{"formula": "amorphous In-Zn-O with In:Zn = 1:5", "case": "in the absence of defects", "xc": "HSE06 on r2SCAN geometries", "remark": "such values missed their lab check; a learned potential made the glass", "site- and sample-averaged magnitude of the quadrupolar coupling C_Q for ¹⁷O (6 quenched samples) [MHz]": 2.51, "mean absolute ¹⁷O quadrupolar coupling constant C_Q (minimum of 6 quenched samples) [MHz]": 2.41, "maximum over 6 quenched structures of the average absolute quadrupolar coupling C_Q for ¹⁷O [MHz]": 2.65, "1σ spread of the average magnitude of the ¹⁷O nuclear quadrupole coupling constant (C_Q) over 6 quenched structures [MHz]": 0.09, "mean size of the quadrupole coupling C_Q of ⁶⁷Zn, mean over 6 quenched samples [MHz]": 20.5, "minimum mean magnitude of the ⁶⁷Zn nuclear quadrupole coupling constant C_Q over 6 quenched samples [MHz]": 19.4}
{"formula": "amorphous In-Ga-Zn oxide (In:Ga:Zn = 3:1:1)", "case": "defect-free", "xc": "LAK on r2SCAN geometries", "remark": "such values missed their lab check; a learned potential made the glass", "site- and sample-averaged magnitude of the quadrupolar coupling C_Q for ¹⁷O (8 quenched samples) [MHz]": 3.12, "mean absolute ¹⁷O quadrupolar coupling constant C_Q (minimum of 8 quenched samples) [MHz]": 2.87, "maximum over 8 quenched structures of the average absolute quadrupolar coupling C_Q for ¹⁷O [MHz]": 3.31, "1σ spread of the average magnitude of the ¹⁷O nuclear quadrupole coupling constant (C_Q) over 8 quenched structures [MHz]": 0.14, "mean size of the quadrupole coupling C_Q of ⁶⁷Zn, mean over 8 quenched samples [MHz]": 22.6, "minimum mean magnitude of the ⁶⁷Zn nuclear quadrupole coupling constant C_Q over 8 quenched samples [MHz]": 19.8}
{"formula": "amorphous In-Ga oxide (In:Ga = 2:1)", "case": "defect-free", "xc": "r2SCAN", "remark": "such values missed their lab check; a learned potential made the glass", "site- and sample-averaged magnitude of the quadrupolar coupling C_Q for ¹⁷O (8 quenched samples) [MHz]": 3.56, "mean absolute ¹⁷O quadrupolar coupling constant C_Q (minimum of 8 quenched samples) [MHz]": 3.38, "maximum over 8 quenched structures of the average absolute quadrupolar coupling C_Q for ¹⁷O [MHz]": 3.90, "1σ spread of the average magnitude of the ¹⁷O nuclear quadrupole coupling constant (C_Q) over 8 quenched structures [MHz]": 0.20, "mean size of the quadrupole coupling C_Q of ⁷¹Ga, mean over 8 quenched samples [MHz]": 17.5, "gallium-71 mean absolute C_Q (min of 8 quenched samples) [MHz]": 15.0}
{"formula": "amorphous Ga-Zn oxide (Ga:Zn = 1:2)", "case": "84 O atoms, defect-free, quenched sample 6", "xc": "LAK on r2SCAN geometries", "remark": "such values missed their lab check; a learned potential made the glass", "absolute oxygen-17 quadrupolar coupling C_Q averaged over all oxygen atoms [MHz]": 3.41, "mean abs(C_Q) of ¹⁷O (42 sites, O–metal CN = 3) [MHz]": 4.35, "mean abs(C_Q) of ¹⁷O (42 sites, O–metal CN = 4) [MHz]": 2.47}